Calculated properties

An O vacancy holding one H (charge 0; as H on metal; the missing O was bonded to 2 Ga and 2 Zn; nearest metals Ga at 1.8 Å, Zn at 1.8 Å, Zn at 2.5 Å, Ga at 2.6 Å and Zn at 3.3 Å) in a-InGaZnO (In:Ga:Zn = 1:1:4) was studied in HSE06 on r2SCAN geometries (remark: not checked against measurements; a learned potential made the glass; it may ionize in a larger cell; this form is never the stable one in HSE06), where its standard deviation σ of the entire In, Ga and H hyperfine pattern in ESR equals 61.7 mT, its second-moment width √M_2 of the full In, Ga and H ESR hyperfine envelope omitting the nucleus with the largest share of M_2 equals 8.4 mT and its spin participation number divided by the number of atoms in the cell (N ≈ 160) equals 0.042.
MgZnO2 (Pmc21) with In on 6.25% of the Mg sites (1.3×10²¹ cm⁻³) (ordered alloy, periodic array of neutral dopants, at the undoped r2SCAN lattice, no spin-orbit coupling) was studied in TASK on r2SCAN geometries (remark: not checked against measurements), where its rigid-band E_F − E_CBM of the pure host at equal electron concentration equals 1.021 eV and its N(E_F) of the undoped host with rigid bands filled to the same electron concentration equals 2.3e+21 per eV per cm³.
A surface Zn atom (bonded to 3 O, and to O of the adsorbate; 0.1 Å above the adsorbate-free surface's top heavy atom) beside the adsorbed product of the step MeOH → OMe* + H* (MeOH dissociates at a bond to H) on clean (10-10) surface of wurtzite ZnO (coverage 0.75 per nm²) was studied in r2SCAN ΔSCF on r2SCAN+rVV10 geometries (remark: the product may have lower forms), where its ΔE_B(Zn 2p3/2) relative to the substrate line equals 0.09 eV, its initial-state contribution to the Zn 2p3/2 core-level shift relative to the substrate peak equals -0.12 eV and its Zn 2p3/2 final-state shift vs. the substrate line equals 0.21 eV.
Within DD-PBE0 on HSE06 geometries, a defect pair of substitutional As on the Si site and substitutional S on the O site in alpha-quartz silicon(IV) oxide (charge 0, spin 1/2, about C1 symmetry, nucleus: O with 2 Si at 1.61 Å, 6.27 Å from the atom with the most spin) is found to have an isotropic ¹⁷O HFCC of -4.97 MHz, an electron–nuclear dipolar coupling constant T for ¹⁷O (A∥ = A_iso + 2T) of -1.39 MHz, a ¹⁷O quadrupolar coupling constant C_Q of -5.23 MHz and an integrated spin magnetization in the atom's Voronoi volume of 0.007 electrons.